hexagonal delafossite CuScO2 / PBEsol / modulus of rigidity 47 GPa / elastic modulus 127 GPa
Cu4Te3Se (Pmn2_1) / r2SCAN / modulus of rigidity 10 GPa / elastic modulus 30 GPa
CeCoIn5 (P4/mmm) / r2SCAN / modulus of rigidity 41 GPa / elastic modulus 101 GPa
Ru63Cu (Fmm2) / r2SCAN / modulus of rigidity 202 GPa / elastic modulus 505 GPa
Nb5Si4 (Pnma) / r2SCAN / modulus of rigidity 95 GPa / elastic modulus 246 GPa
ReB2-type MnB2 (P63/mmc) / r2SCAN / modulus of rigidity 239 GPa / elastic modulus 549 GPa
BaGaBi2 (C2/c) / r2SCAN / modulus of rigidity 14 GPa / elastic modulus 37 GPa
Ba3P4 (Fdd2) / r2SCAN / modulus of rigidity 21 GPa / elastic modulus 53 GPa
Li2MgFeSi5O13 (P-1) / r2SCAN / modulus of rigidity 48 GPa / elastic modulus 120 GPa
SrAg2 (Imma) / r2SCAN / modulus of rigidity 19 GPa / elastic modulus 50 GPa
KNaLaTaO5 (P4/nmm) / r2SCAN / modulus of rigidity 39 GPa / elastic modulus 100 GPa
Ru / r2SCAN / modulus of rigidity 210 GPa / elastic modulus 522 GPa; vs experiment: shear modulus 172.6 GPa, Young's modulus 414 GPa (static)